| crystal | symmetry | functional | atomic volume [Å³ per atom] |
|---|---|---|---|
| Al2GaB3N3As3 | P-62m | PBEsol+D3(BJ) | 14.8 |
| GaInN2 | No. 166 | DFT-PBE | 11.4 |
| InAlPSb | No. 160 | DFT-PBE | 28.2 |
| TiSnSe4 | No. 10 | PBE+D3(BJ) | 23.3 |